monoclinic (P21/c) Hf0.5Zr0.5O2 with Sm on 18.8% of the cation sites and compensating vacancies on 4.69% of the O sites, stress-free, one quasi-random Hf13Zr13Sm6O61 cell
functional: HSE06 on r2SCAN+rVV10 geometries
remark: not checked against measurements; the polar phase is strongly distorted; a more distorted form of the stress-free polar phase is lower; 4f levels left out
E_HOMO − E_HOMO(polar Pca2_1 phase), anion-aligned: -0.05 eV
CBM relative to the polar Pca21 phase's CBM, anion-aligned: -0.06 eV

RhAl (Pm-3m)
functional: RPBE on rescaled r2SCAN geometries
remark: not checked against measurements
area-normalized bulk ballistic conductance G_bal/A along [001] at 300 K: 0.479 ×10¹⁵ S/m²

HfO2 (amorphous) on WSe2 (monolayer), Hf atom (bonded to 8 O at 1.92 to 2.75 Å; 2.6 Å into the amorphous HfO2 from the interface) in a stack
functional: r2SCAN ΔSCF on HSE06+D3(BJ) geometries
remark: atoms' shifts narrowly missed their lab check; one small model of the interface; the frozen core made Hf's shifts 21% too large in test molecules
ΔEB(Hf 4f) referenced to the average line position inside the a-HfO2 layer: -0.19 eV

Al(CH2CHCH2)Cl2 adsorbed on Al/Ir-terminated IrAl(110)
functional: RPBE//rev-vdW-DF2
remark: the same calculation in rev-vdW-DF2 missed its lab check on binding energies
Gibbs free energy change on adsorption (harmonic) at 200 °C and 10 Pa: 0.12 eV
Gibbs free energy change on adsorption (harmonic) at 300 °C and 10 Pa: 0.43 eV
Gibbs free energy change on adsorption (harmonic) at 400 °C and 10 Pa: 0.74 eV

a-Al2O3 slab with 7.2 surface OH per nm², H2 adsorbed on a full inhibitor layer of butylphosphonic acid (bound by BuPO3H2 + OH* → PC4H10O3* + H2O; 5.4 per nm²), slab cell with a surface area of 1.11 nm²
functional: transition-state theory on rev-vdW-DF2//r2SCAN+rVV10
remark: r2SCAN+rVV10 missed its lab check on layers' densities and losses; one patch of a glass that a learned potential made; the reference surface relaxed to a lower form; the slab has a lower form
decadic logarithm of the molecular desorption rate constant in s⁻¹ at 150 °C: 12.8
decadic logarithm of the molecular desorption rate constant in s⁻¹ at 250 °C: 12.8
decadic logarithm of the molecular desorption rate constant in s⁻¹ at 350 °C: 12.8
decadic logarithm of the molecular desorption rate constant in s⁻¹ at 450 °C: 12.7

inward hydrogen diffusion at MoSi2(112) (tetragonal phase, Si-terminated), the most weakly bound atom of an adsorbed layer of 9.7 H atoms/nm² (8 per cell), with the others left on the surface, from its most stable site on the surface to that up to 2.15 Å deep, no tunneling
functional: r2SCAN+rVV10 + harmonic transition-state theory on rescaled rev-vdW-DF2 geometries and vibrations
remark: not checked against measurements
log10 of the rate coefficient in 1/s at 200 °C: -4.0
log10 of the rate coefficient in 1/s at 300 °C: -1.0
log10 of the rate coefficient in 1/s at 400 °C: 1.1

orthorhombic NiSi (nickel monosilicide) (#62), vacancy-mediated migration of silver, Ni-site species + V_Ni pair, cell setting with b < a < c
functional: RPBE on r2SCAN geometries
remark: the same calculation in r2SCAN missed its lab check; an upper bound
extrinsic diffusion activation energy (fixed vacancy concentration): 2.18 eV

initially clean Al(100) after adsorption of 0.8 H atoms per nm², reaction 1/2 H2(g) → H(surface), A = 1.27 nm² per surface cell
functional: RPBE//r2SCAN+rVV10
remark: r2SCAN+rVV10 missed its lab check
average reaction energy from zero to this coverage: 0.21 eV

m-hafnium oxide, tungsten-on-hafnium substitution, charge +1, spin 1/2, about C1 symmetry, nucleus: Hf with 7 O at 2.04 to 2.28 Å, 3.41 Å from the atom with the most spin
functional: HSE06 hybrid DFT
net unpaired spin inside the atomic Voronoi polyhedron: 0.006 electrons
integrated d spin density inside the atomic PAW sphere: 0.005 electrons

MFM capacitor at 0 V (ferroelectric: Pca21 Hf0.5Zr0.5O2 (111), both electrodes: Al (111)), 6-cation-layer film, cation-ordered, fcc Al electrodes strained to the film's lattice, monodomain, sharp interfaces, polarization referenced to the cubic fluorite phase
functional: PBEsol with a finer k-mesh on r2SCAN+rVV10 geometries
remark: the same calculation in HSE06 missed its lab check
Schottky barrier for electrons ΦBn (P away from the contact): 0.79 eV
n-type Schottky barrier with polarisation pointing towards the interface: 0.88 eV
Φp (P pointing away from the interface): 3.23 eV
Schottky barrier for holes ΦBp (P toward the contact): 3.13 eV

the reaction cyclo[CH(SiH)CHCHCHCH]* → cyclo[CH(Si)CHCHCHCH]* + H* on Co/Si-terminated CoSi(100)
functional: optB88-vdW//rev-vdW-DF2
remark: the same calculation in rev-vdW-DF2 missed its lab check
forward barrier Ea,fwd, referenced to the adsorbed reactant: 0.32 eV

gas-phase ion-pair formation e⁻ + FeCpCl(CO) → FeCp(CO)⁺ + Cl⁻ + e⁻
functional: ωB97M-V//ωB97X-D3(BJ)
remark: not checked against measurements; a ground state's spin is unsure
0 K thermochemical threshold energy: 6.80 eV